{"formula": "monoclinic HfO2", "sg": "P21/c", "case": "Y on Hf's site next to a vacancy of O, charge -1, on the O site with 3 Hf at 2.04 to 2.14 Å", "xc": "r2SCAN", "remark": "such values missed their lab check, which had only other elements; the frozen core may make Hf's shifts 10 to 20% too large", "initial-state Hf 4f binding-energy shift from the perfect crystal (one atom 2.6 Å from the defect's centre) [eV]": -0.62, "initial-state Hf 4f binding-energy shift from the perfect crystal (one atom 2.8 Å from the defect's centre) [eV]": -0.34, "initial-state Hf 4f binding-energy shift from the perfect crystal (one atom 3.8 Å from the defect's centre) [eV]": -0.21}